Simulation summary

- hydroxylated MgO(111) substrate with 13.1 × 10¹⁴ bridging OH groups/cm², Hf atom (bonded to 4 N, and to O of the surface) of intact adsorbed Hf(NMe2)4, coverage 1.09 × 10¹⁴ cm⁻²: r2SCAN ΔSCF on r2SCAN+rVV10 geometries (remark: not checked against measurements; less sure for a transition metal in a compound) XPS chemical shift of Hf 4f7/2 with respect to Hf bonded to 4 N in TDMAHf vapor -1.43 eV, initial-state core-level binding-energy shift of Hf 4f7/2 relative to Hf bonded to 4 N in TDMAH gas -0.62 eV, ΔBE_FS of Hf 4f7/2 relative to Hf bonded to 4 N in gaseous Hf(NMe2)4 -0.81 eV
- InSb (F-43m) at a substitutional Pb doping level of 4.5×10²⁰ cm⁻³ (In-site dopant fraction x = 3.12%), periodically repeated neutral impurity, at the pure host's r2SCAN+rVV10 lattice constants, SOC not included: LAK on r2SCAN geometries (remark: not checked against measurements; its carriers are neither clearly free nor bound) magnetic moment per impurity atom 0.87 μB, on-site magnetic moment of lead 0.07 μB, magnetic moment on the nearest neighbors of Pb 0.46 μB
- bare monoclinic HfO2(-111), C atom (bonded to O and 2 C, and to O of the surface) of intact adsorbed acetone, coverage 0.76 per nm²: HSE06 ΔSCF on r2SCAN+rVV10 geometries (remark: its lab check passed, but had no case like this; a bond of the surface opens) C 1s BE (vs. E_vac of the adsorbate-free surface, one-point calibration to experiment) 292.82 eV
- Hf0.5Zr0.5O2, polar orthorhombic phase (Pca21), ε = +2% (biaxial), (011) film, Hf16Zr16O64 SQS supercell, uniform P reversal, spacer and polar layers trading places: r2SCAN+rVV10 anion switching displacement relative to the cations (mean) 0.537 angstrom, effective charge per anion over the polarization reversal path -1.93 e
- thermal ALD of TiSi2 on Si/Ti-terminated C54-TiSi2(131) (axes a < b < c) from Ti(N(CH3)2)2Cl2, then SiH3CH3, doses: 10 Pa for 2 s then 100 Pa for 10 s, with 5 s purges: a mean-field microkinetic model on r2SCAN+rVV10//rev-vdW-DF2 (worse than guessing on published processes) (remark: this model missed its lab check; growth from the precursor alone may be false; the model has no sink for the precursor's carbon, so any that stays limits growth; saturation is unsure, as dense layers rebuild the surface; no growth of TiSi2, with solid SiC favoured; that may be false, as this functional puts deposition too far uphill) net growth per cycle of silicon at a deposition temperature of 100 °C 0.00 atoms/nm², net growth per cycle of titanium at a deposition temperature of 100 °C 0.00 atoms/nm², net growth per cycle of silicon at a deposition temperature of 300 °C 0.0057 atoms/nm², net growth per cycle of titanium at a deposition temperature of 300 °C 0.00 atoms/nm², net growth per cycle of silicon at a deposition temperature of 400 °C 0.00 atoms/nm², net growth per cycle of titanium at a deposition temperature of 400 °C 0.00 atoms/nm²
- clean NiSi(010) surface (indexed in Pnma with b as the shortest axis), C atom (bonded to 2 H, C and S) of intact adsorbed BuSH, coverage 0.89 × 10¹⁴ cm⁻²: RPBE ΔSCF on r2SCAN+rVV10 geometries (remark: not checked against measurements; the thin slab distorts; the surface is metastable, as it has a lower form; at best metastable, as a reacted form is lower) core-level C 1s binding-energy shift (relative to C bonded to 2 H, C and S in gaseous BuSH, after adding the adsorbate-free surface's work function) -1.29 eV
- β-silicon nitride (P63/m, #176), complex formed by C incorporated on the Si sublattice and Al incorporated on the Si sublattice (C_{Si}–Al_{Si}), global-minimum configuration found for each charge state: HSE06 (remark: its two charges lie on unlike sites or axes; not checked against measurements) (0/-1) charge transition level above the VBM 1.32 eV, pressure derivative of the (0/-1) level position above the valence-band maximum -40 meV/GPa, pressure coefficient of the (0/-1) transition level relative to the conduction band, as depth below the CBM 53 meV/GPa
- non-crystalline Ga-Zn oxide of metal composition Ga:Zn = 1:5, O atom (bonded to 4 Zn; 2.67 Å from the defect) at an O vacancy (charge +2; the missing O was bonded to 4 Zn; nearest metals Zn at 2.1 Å, Zn at 2.4 Å, Zn at 2.5 Å, Zn at 2.5 Å and Zn at 3.0 Å): LAK on r2SCAN geometries (remark: such values missed their lab check; a learned potential made the glass) C_Q (e²qQ/h) of ¹⁷O -2.60 MHz
- wurtzite AlN (P63mc), Zr on Al's site next to interstitial N, charge -2, atom: Zr with 6 N at 2.09 to 2.94 Å, part of the defect: PBEsol ΔSCF on r2SCAN geometries (remark: such values missed their lab check, which had only other elements) Zr 3d BE shift referenced to the zirconium-on-aluminum defect with charge +1 -2.33 eV
- a shorted capacitor of polar (Pca21) Hf0.5Zr0.5O2 (001) between O-ended RuO2(100) electrodes, 8 cation planes thick, ordered alloy, rutile RuO2 strained to fit the film, abrupt single-domain model, polarization counted from cubic fluorite, with 1/2 H added for each outermost cation at its top interface, polarized toward the top interface: r2SCAN+rVV10 (remark: not checked against measurements; an electrode reconstructed) Pz(film center)/Pz(bulk) 71 %
- adsorbed Cu(acac)2 → adsorbed Cu(CH3C(O)CHC(CH2)O)(acac) + adsorbed H on Al-terminated θ-CuAl2(001) pre-covered by C2H5 at 2.7 nm⁻², 1.83 nm² cell, acac: acetylacetonate: rev-vdW-DF2 (remark: this method missed its lab check on clean surfaces' barriers; the surface itself rearranges; it may split as it lands) ETS − EIS, with the adsorbed reactant as initial state 1.05 eV
- non-crystalline Ga-Zn oxide of metal composition Ga:Zn = 1:2, Zn atom (bonded to 4 O; 3.91 Å from the defect) at interstitial H (charge +1; as a hydroxyl; nearest metals Ga at 2.4 Å, Zn at 2.4 Å, Zn at 2.5 Å, Zn at 2.9 Å and Zn at 3.0 Å): r2SCAN (remark: not checked against measurements; a learned potential made the glass; includes a lasting rearrangement of the glass; without the cell's charged background, about 0.2 eV higher per unit of positive charge; with the core hole its sign may differ) Zn 1s binding energy shift in the initial-state approximation, relative to the Zn mean in the pristine film 0.37 eV, initial-state Zn 1s core-level binding energy shift relative to the same atom in the defect-free structure -0.19 eV
- gas-phase dissociation Zr(OMe)3(OSiMe3)⁺ → Zr(OMe)2(OSiMe3)⁺ (rearranged) + OCH3: ωB97M-V//ωB97X-D3(BJ) (remark: not checked against measurements) dissociation energy at 0 K 1.72 eV
- H_i close to the Ge(110)–GeO2 boundary, depth 7.7 Å in Ge (interface 1), bonded to 2 Ge in charge state +1 and to 1 Ge in charge state -1: HSE06 (remark: one site in one model; a metastable level; this method missed its lab check) ε_vert(+1→0) − EV(Ge) 0.77 eV, Franck-Condon shift in the final state of the +1 → 0 charge transition 0.10 eV, ε_vert(0→+1) − EV(Ge) 0.56 eV, Franck-Condon shift in the final state of the 0 → +1 charge transition 0.11 eV, mass-weighted displacement ΔQ between charge states +1 and 0 2.7 amu^½ Å
- reaction 2 Ni(dmap)2(g) + SiH2I2(g) → Ni2Si(s) + 2 Hdmap(g) + 2 CH3N(CH3)CH2C(CH3)O(g) + H2(g) + I2(g), Hdmap: 1-dimethylamino-2-propanol, dmap: 1-dimethylamino-2-propoxide: CCSD(T) with measured sublimation enthalpies and rev-vdW-DF2's formation energy of the solid enthalpy of reaction at 298 K 0.95 eV
- defect complex of an oxygen vacancy and an added nitrogen atom near the a-La2O3/a-SiO2 heterointerface, 1.8 Å into the a-La2O3 from interface 1: HISS (remark: one site in one model; not checked against measurements) binding energy Eb referenced to an isolated N atom, positive for a bound state, with the defect charge unchanged at 0 5.79 eV, Eb(N) at EF = EC of a-La2O3 (vs. free N atom, Eb > 0 means bound) 8.48 eV
- non-crystalline In-Zn oxide of metal composition In:Zn = 1:1, In atom (bonded to 5 O; 3.42 Å from the defect) at interstitial H (charge -1; as a hydroxyl; nearest metals Zn at 2.3 Å, Zn at 2.5 Å, In at 2.8 Å, Zn at 3.3 Å and In at 3.3 Å): r2SCAN (remark: not checked against measurements; a learned potential made the glass; it may ionize in a larger cell; metals trap two of the electrons, and in HSE06 such forms are almost never as stable as charge +1; without the cell's charged background, about 0.2 eV higher per unit of positive charge; with the core hole its sign may differ) In 1s binding energy shift in the initial-state approximation, relative to the In mean in the pristine film -0.07 eV, initial-state In 1s core-level binding energy shift relative to the same atom in the defect-free structure -0.41 eV
- clean (11-20) surface of AlN, neutral Zn atom on Al's site, 1.07 nm² surface cell: HSE06-D3(BJ)//r2SCAN+rVV10 (remark: its k-points omit Γ, so the gap may be too wide) computed Eg,slab (surface states included), Zn in the outermost atomic layer 1.41 eV, HOMO energy of the slab with Zn in the top atomic layer vs. vacuum -6.18 eV, LUMO level of the slab with Zn in atomic layer 1 (vacuum level = 0) -4.77 eV, computed slab band gap including surface states, Zn in the second atomic layer 1.29 eV, highest occupied state of the slab with Zn in the second atomic layer, with respect to vacuum -6.26 eV, lowest empty level of the slab with Zn in the second atomic layer, with respect to the vacuum level -4.97 eV
- C-type yttrium oxide, Hf incorporated on the Y sublattice (Hf_{Y}), 6-fold O-coordinated Y site, mean distance 2.28 Å, total magnetic moment 1 μB for q = 0 and 0 μB for q = -1, metastable configuration for q = -1: HSE06 (remark: a lower electronic state was found; such barriers missed their lab check, and real ones can be far lower) classical barrier for electron capture at charge state 0 (configuration-coordinate diagram) 0.18 eV, Marcus electron-capture barrier, q = 0 0.17 eV
- initially bare cubic TaN(100), then modified (added Cl: 2.6 per nm²), recoil ejection of Cl from the surface, kick along the outward normal to the Cl atom, which has 1 Cl-Ta bond to the surface and is outermost, 0.77 nm² cell at 0 K: r2SCAN (remark: not checked against measurements) rigid dissociation energy for loss of neutral Cl (no atoms relaxed) 4.61 eV
- amorphous InGaZnO4 with 6.9 OH per nm², band of the O-H stretch of OH bonded to Ga (one mode per cell) at the reacting site before the step O-H* + O-ZnEt* → (O)2Zn* + C2H6 (earlier: ZnEt2 binds at O-H and loses Et as C2H6), 1.2 nm² cell: r2SCAN+rVV10 (remark: one small patch, and a learned potential made the glass) ⟨d⟩ of the stretching bonds 0.962 angstrom, Cartesian harmonic force constant k coupling the two atoms along their bond 50.2 eV/Å²
- α-quartz silica, complex formed by Ga incorporated on the Si sublattice and Ga incorporated on the Si sublattice (Ga_{Si}–Ga_{Si}), charge -1, spin 1/2, about C1 symmetry, nucleus: O with 1 Si at 1.59 Å and 1 Ga at 1.78 Å, 2.84 Å from the atom with the most spin: HSE06 PAW-sphere p spin population of the atom 0.017 electrons
- transition state in the aqueous oxidation of the Ge-Ge bond of Ge(GeH3)(OH)2-GeH3 (a cluster model of germanium) by Br2, 3 further explicit waters, etchant at 1 mol/L, one-step oxidation; at this point: 2 Ge-Br bonds form, Ge-Ge breaks and Br-Br breaks: ωB97M-V/SMD//B3LYP-D4 Ge-Ge Wiberg bond order (bond to the leaving group) 0.69, IAO net charge q(Ge) of the central atom 0.96 e, partial charge on the leaving germanium from intrinsic atomic orbital analysis 0.21 e, WBI(Ge–Br, forming) 0.16
- In_Hf near the a-HfO2/a-InGa3Zn2O8 interface, 0.6 Å from interface 2 in a-HfO2, coordinated by 6 O: HSE06 (remark: one site in one model) integrated spin density in charge state 0 1 μB, shortest bond distance from the In atom, to a neighbouring O, charge state 0 2.054 angstrom, IAO atomic charge of In for the defect in charge state 0 1.16 e, largest atomic Hirshfeld spin population, on O, charge state 0 0.50 μB